Relaxed structures from a DFT study of the reaction GaCl2* + H* → GaCl* + HCl(g) (elimination from an adsorbed fragment; the group's Cl leaves with the other site's H) at two bonded surface atoms (Al-H and N-GaCl2) on otherwise clean AlN(10-10)

They can include metastable forms, forms that only their symmetry keeps from distorting, and reference structures, such as a clean host or a free molecule. Many lattices were held, and may come from another functional. Learned potentials proposed many of the starting structures, and made any amorphous part.

A slab (48 Al, 2 Cl, 1 Ga, 17 H and 48 N atoms), relaxed in r2SCAN+rVV10 with the first 48 atoms held:
116
Lattice="12.4152 0 0 0 9.9456 0 0 0 25" pbc="T T F"
H 0 4.48 6
H 3.104 4.48 6
H 6.208 4.48 6
H 9.311 4.48 6
H 0 9.453 6
H 3.104 9.453 6
H 6.208 9.453 6
H 9.311 9.453 6
H 0 2.213 6.542
H 3.104 2.213 6.542
H 6.208 2.213 6.542
H 9.311 2.213 6.542
H 0 7.186 6.542
H 3.104 7.186 6.542
H 6.208 7.186 6.542
H 9.311 7.186 6.542
Al 0 0 7.501
Al 3.104 0 7.501
Al 6.208 0 7.501
Al 9.311 0 7.501
N 0 1.898 7.501
N 3.104 1.898 7.501
N 6.208 1.898 7.501
N 9.311 1.898 7.501
Al 0 4.973 7.501
Al 3.104 4.973 7.501
Al 6.208 4.973 7.501
Al 9.311 4.973 7.501
N 0 6.871 7.501
N 3.104 6.871 7.501
N 6.208 6.871 7.501
N 9.311 6.871 7.501
Al 1.552 2.486 8.397
Al 4.656 2.486 8.397
Al 7.76 2.486 8.397
Al 10.863 2.486 8.397
N 1.552 4.385 8.397
N 4.656 4.385 8.397
N 7.76 4.385 8.397
N 10.863 4.385 8.397
Al 1.552 7.459 8.397
Al 4.656 7.459 8.397
Al 7.76 7.459 8.397
Al 10.863 7.459 8.397
N 1.552 9.357 8.397
N 4.656 9.357 8.397
N 7.76 9.357 8.397
N 10.863 9.357 8.397
N 1.555 1.883 10.179
N 4.653 1.877 10.169
N 7.757 1.881 10.177
N 10.862 1.881 10.179
Al 1.554 4.942 10.197
Al 7.766 4.946 10.183
Al 10.863 4.94 10.204
Al 4.652 4.95 10.179
N 1.559 6.849 10.182
N 4.656 6.849 10.173
N 10.862 6.848 10.182
N 7.752 6.851 10.182
Al 1.551 9.916 10.192
Al 4.653 9.914 10.191
Al 7.76 9.915 10.191
Al 10.863 9.913 10.195
Al 0.002 2.484 11.045
Al 9.308 2.484 11.044
Al 0.005 7.456 11.049
Al 9.307 7.457 11.049
Al 3.115 2.475 11.058
Al 6.194 2.468 11.051
N 0.004 4.37 11.098
N 3.119 4.367 11.096
N 6.203 4.361 11.057
N 9.302 4.371 11.102
Al 3.117 7.463 11.063
Al 6.191 7.471 11.058
N -0.001 9.342 11.082
N 3.1 9.344 11.071
N 6.209 9.348 11.069
N 9.311 9.342 11.083
Al 6.253 4.959 12.835
N 3.1 1.858 12.866
N 6.202 1.855 12.861
N 9.307 1.861 12.878
N 12.413 1.856 12.878
Al 3.079 4.951 12.917
N 0.002 6.822 12.888
N 3.121 6.833 12.881
N 6.189 6.838 12.879
N 9.302 6.822 12.891
Al 3.104 9.895 12.934
Al 6.202 9.896 12.932
Al 0.003 4.925 12.975
Al 9.302 4.925 12.981
Al 0.001 9.898 12.952
Al 9.309 9.901 12.951
Al 1.557 2.582 13.517
Al 7.744 2.574 13.512
Al 10.862 2.591 13.524
Al 1.564 7.568 13.522
Al 7.745 7.578 13.519
Al 10.861 7.569 13.523
Al 4.648 2.395 13.718
N 1.573 4.337 13.742
N 4.697 4.315 13.674
N 7.714 4.338 13.746
N 10.859 4.341 13.738
Al 4.649 7.566 13.71
N 1.552 9.319 13.711
N 7.756 9.326 13.711
N 10.861 9.32 13.715
N 4.654 9.35 13.692
H 4.669 2.438 15.402
Ga 5.136 4.401 15.471
Cl 4.583 6.695 15.856
Cl 6.224 4.073 17.255

A slab (48 Al, 2 Cl, 1 Ga, 17 H and 48 N atoms), relaxed in r2SCAN+rVV10 with the first 48 atoms held:
116
Lattice="12.4152 0 0 0 9.9456 0 0 0 25" pbc="T T F"
H 0 4.48 6
H 3.104 4.48 6
H 6.208 4.48 6
H 9.311 4.48 6
H 0 9.453 6
H 3.104 9.453 6
H 6.208 9.453 6
H 9.311 9.453 6
H 0 2.213 6.542
H 3.104 2.213 6.542
H 6.208 2.213 6.542
H 9.311 2.213 6.542
H 0 7.186 6.542
H 3.104 7.186 6.542
H 6.208 7.186 6.542
H 9.311 7.186 6.542
Al 0 0 7.501
Al 3.104 0 7.501
Al 6.208 0 7.501
Al 9.311 0 7.501
N 0 1.898 7.501
N 3.104 1.898 7.501
N 6.208 1.898 7.501
N 9.311 1.898 7.501
Al 0 4.973 7.501
Al 3.104 4.973 7.501
Al 6.208 4.973 7.501
Al 9.311 4.973 7.501
N 0 6.871 7.501
N 3.104 6.871 7.501
N 6.208 6.871 7.501
N 9.311 6.871 7.501
Al 1.552 2.486 8.397
Al 4.656 2.486 8.397
Al 7.76 2.486 8.397
Al 10.863 2.486 8.397
N 1.552 4.385 8.397
N 4.656 4.385 8.397
N 7.76 4.385 8.397
N 10.863 4.385 8.397
Al 1.552 7.459 8.397
Al 4.656 7.459 8.397
Al 7.76 7.459 8.397
Al 10.863 7.459 8.397
N 1.552 9.357 8.397
N 4.656 9.357 8.397
N 7.76 9.357 8.397
N 10.863 9.357 8.397
N 1.555 1.882 10.178
N 4.658 1.876 10.168
N 7.758 1.883 10.176
N 10.864 1.881 10.179
Al 1.547 4.945 10.186
Al 7.754 4.941 10.201
Al 10.862 4.94 10.203
Al 4.66 4.951 10.18
N 4.655 6.85 10.173
N 7.754 6.847 10.18
N 10.865 6.849 10.182
N 1.562 6.851 10.185
Al 1.551 9.915 10.191
Al 4.659 9.913 10.191
Al 7.761 9.916 10.19
Al 10.863 9.913 10.195
Al 0.002 2.485 11.043
Al 9.308 2.484 11.046
Al 0.005 7.457 11.048
Al 9.306 7.456 11.048
Al 3.12 2.468 11.051
Al 6.199 2.478 11.052
N 0.008 4.371 11.1
N 3.112 4.362 11.065
N 6.187 4.368 11.105
N 9.306 4.369 11.097
Al 3.123 7.47 11.063
Al 6.196 7.461 11.06
N 0 9.342 11.082
N 3.101 9.348 11.068
N 6.214 9.343 11.066
N 9.313 9.342 11.082
Al 3.064 4.947 12.848
N 0.003 1.861 12.877
N 3.115 1.863 12.867
N 6.214 1.866 12.85
N 9.311 1.857 12.88
Al 6.221 4.945 12.939
N 0.01 6.824 12.889
N 3.132 6.832 12.895
N 6.191 6.829 12.872
N 9.309 6.823 12.887
Al 0.002 9.901 12.95
Al 3.111 9.901 12.929
Al 6.211 9.902 12.924
Al 0.005 4.927 12.976
Al 9.304 4.925 12.974
Al 9.309 9.898 12.952
Al 1.565 2.578 13.508
Al 7.751 2.584 13.524
Al 10.863 2.592 13.521
Al 1.569 7.579 13.515
Al 7.745 7.566 13.52
Al 10.864 7.57 13.521
Al 4.676 2.404 13.708
N 1.588 4.34 13.743
N 4.605 4.31 13.749
N 7.739 4.34 13.743
N 10.865 4.343 13.737
Al 4.678 7.581 13.704
N 1.557 9.328 13.707
N 7.757 9.318 13.707
N 10.865 9.321 13.716
N 4.66 9.359 13.674
Ga 4.09 4.59 15.52
Cl 4.854 2.192 15.922
Cl 4.919 6.805 15.863
H 3.089 4.565 16.662

A slab (48 Al, 2 Cl, 1 Ga, 17 H and 48 N atoms), relaxed in r2SCAN+rVV10 with the first 48 atoms held:
116
Lattice="12.4152 0 0 0 9.9456 0 0 0 25" pbc="T T F"
H 0 4.48 6
H 3.104 4.48 6
H 6.208 4.48 6
H 9.311 4.48 6
H 0 9.453 6
H 3.104 9.453 6
H 6.208 9.453 6
H 9.311 9.453 6
H 0 2.213 6.542
H 3.104 2.213 6.542
H 6.208 2.213 6.542
H 9.311 2.213 6.542
H 0 7.186 6.542
H 3.104 7.186 6.542
H 6.208 7.186 6.542
H 9.311 7.186 6.542
Al 0 0 7.501
Al 3.104 0 7.501
Al 6.208 0 7.501
Al 9.311 0 7.501
N 0 1.898 7.501
N 3.104 1.898 7.501
N 6.208 1.898 7.501
N 9.311 1.898 7.501
Al 0 4.973 7.501
Al 3.104 4.973 7.501
Al 6.208 4.973 7.501
Al 9.311 4.973 7.501
N 0 6.871 7.501
N 3.104 6.871 7.501
N 6.208 6.871 7.501
N 9.311 6.871 7.501
Al 1.552 2.486 8.397
Al 4.656 2.486 8.397
Al 7.76 2.486 8.397
Al 10.863 2.486 8.397
N 1.552 4.385 8.397
N 4.656 4.385 8.397
N 7.76 4.385 8.397
N 10.863 4.385 8.397
Al 1.552 7.459 8.397
Al 4.656 7.459 8.397
Al 7.76 7.459 8.397
Al 10.863 7.459 8.397
N 1.552 9.357 8.397
N 4.656 9.357 8.397
N 7.76 9.357 8.397
N 10.863 9.357 8.397
N 1.546 1.88 10.168
N 4.668 1.874 10.162
N 7.755 1.887 10.183
N 10.866 1.886 10.184
Al 7.75 4.939 10.215
Al 10.868 4.938 10.216
Al 1.542 4.952 10.173
Al 4.671 4.951 10.173
N 4.658 6.848 10.171
N 7.749 6.847 10.19
N 10.866 6.847 10.188
N 1.551 6.852 10.175
Al 1.546 9.917 10.184
Al 4.665 9.912 10.188
Al 7.76 9.916 10.193
Al 10.861 9.915 10.195
Al 0.007 2.486 11.046
Al 3.12 2.456 11.022
N 3.104 4.348 11.019
Al 3.117 7.481 11.034
N 3.097 9.352 11.044
Al 6.194 2.48 11.072
Al 9.306 2.485 11.053
N 0.03 4.375 11.136
N 6.179 4.372 11.131
N 9.312 4.37 11.109
Al 0.005 7.458 11.053
Al 6.189 7.456 11.086
Al 9.303 7.455 11.056
N 6.217 9.34 11.067
N 9.314 9.343 11.082
N 12.413 9.345 11.084
N 3.112 1.861 12.81
Al 3.104 4.956 12.756
N 3.103 6.829 12.823
N 0.013 1.882 12.888
N 6.2 1.871 12.879
N 9.313 1.861 12.888
N 0.022 6.823 12.912
N 6.17 6.819 12.92
N 9.309 6.825 12.9
Al 0.004 9.911 12.948
Al 3.116 9.908 12.901
Al 6.203 9.9 12.929
Al 0.033 4.934 13.019
Al 6.188 4.932 13.002
Al 9.309 4.926 12.99
Al 9.308 9.899 12.952
Al 1.596 2.545 13.512
Al 7.748 2.582 13.537
Al 10.863 2.597 13.532
Al 1.584 7.602 13.505
Al 7.736 7.564 13.534
Al 10.867 7.574 13.53
N 4.651 9.341 13.634
Al 4.641 2.406 13.728
Al 4.623 7.569 13.712
N 1.563 9.349 13.694
N 7.756 9.318 13.704
N 10.87 9.327 13.712
N 1.687 4.337 13.83
N 4.545 4.304 13.772
N 7.743 4.337 13.755
N 10.885 4.347 13.757
Ga 3.401 4.538 15.315
Cl 4.348 1.991 15.847
Cl 4.235 6.839 15.804
H 2.791 4.405 16.702

A slab (48 Al, 1 Cl, 1 Ga, 16 H and 48 N atoms), relaxed in r2SCAN+rVV10 with the first 48 atoms held:
114
Lattice="12.4152 0 0 0 9.9456 0 0 0 25" pbc="T T F"
H 0 4.48 6
H 3.104 4.48 6
H 6.208 4.48 6
H 9.311 4.48 6
H 0 9.453 6
H 3.104 9.453 6
H 6.208 9.453 6
H 9.311 9.453 6
H 0 2.213 6.542
H 3.104 2.213 6.542
H 6.208 2.213 6.542
H 9.311 2.213 6.542
H 0 7.186 6.542
H 3.104 7.186 6.542
H 6.208 7.186 6.542
H 9.311 7.186 6.542
Al 0 0 7.501
Al 3.104 0 7.501
Al 6.208 0 7.501
Al 9.311 0 7.501
N 0 1.898 7.501
N 3.104 1.898 7.501
N 6.208 1.898 7.501
N 9.311 1.898 7.501
Al 0 4.973 7.501
Al 3.104 4.973 7.501
Al 6.208 4.973 7.501
Al 9.311 4.973 7.501
N 0 6.871 7.501
N 3.104 6.871 7.501
N 6.208 6.871 7.501
N 9.311 6.871 7.501
Al 1.552 2.486 8.397
Al 4.656 2.486 8.397
Al 7.76 2.486 8.397
Al 10.863 2.486 8.397
N 1.552 4.385 8.397
N 4.656 4.385 8.397
N 7.76 4.385 8.397
N 10.863 4.385 8.397
Al 1.552 7.459 8.397
Al 4.656 7.459 8.397
Al 7.76 7.459 8.397
Al 10.863 7.459 8.397
N 1.552 9.357 8.397
N 4.656 9.357 8.397
N 7.76 9.357 8.397
N 10.863 9.357 8.397
N 1.556 1.882 10.18
N 4.656 1.876 10.171
N 7.755 1.881 10.179
N 10.863 1.88 10.181
Al 1.549 4.939 10.191
Al 4.655 4.944 10.182
Al 7.762 4.939 10.191
Al 10.863 4.939 10.2
N 1.554 6.848 10.179
N 7.757 6.848 10.179
N 10.863 6.849 10.18
N 4.655 6.851 10.177
Al 1.551 9.918 10.194
Al 4.655 9.917 10.193
Al 7.76 9.918 10.194
Al 10.863 9.915 10.195
Al 0.004 2.484 11.048
Al 9.307 2.484 11.048
Al 0.001 7.458 11.047
Al 3.106 7.466 11.044
Al 6.205 7.466 11.043
Al 9.31 7.458 11.047
Al 3.118 2.474 11.062
Al 6.193 2.473 11.06
N 0.003 4.369 11.093
N 3.11 4.365 11.073
N 6.201 4.364 11.071
N 9.307 4.369 11.093
N -0.001 9.342 11.084
N 3.102 9.346 11.079
N 6.209 9.346 11.079
N 9.312 9.343 11.084
N 0.003 1.857 12.883
N 3.117 1.869 12.878
N 6.195 1.869 12.874
N 9.307 1.858 12.884
Al 3.084 4.922 12.892
Al 6.227 4.922 12.888
N 0.002 6.823 12.882
N 3.11 6.819 12.877
N 6.201 6.819 12.875
N 9.307 6.823 12.883
Al 3.102 9.915 12.948
Al 6.209 9.916 12.947
Al 0.004 4.924 12.967
Al 9.307 4.924 12.967
Al 0.001 9.901 12.955
Al 9.31 9.901 12.955
Al 1.564 2.585 13.529
Al 7.745 2.584 13.529
Al 10.863 2.593 13.524
Al 1.557 7.57 13.52
Al 4.656 7.583 13.534
Al 7.753 7.57 13.52
Al 10.863 7.568 13.521
Al 4.657 2.481 13.738
N 1.571 4.344 13.731
N 4.657 4.342 13.704
N 7.739 4.344 13.731
N 10.863 4.344 13.731
N 1.555 9.319 13.713
N 4.656 9.328 13.695
N 7.756 9.319 13.714
N 10.863 9.318 13.718
Ga 4.679 4.897 15.608
Cl 4.676 2.222 15.931
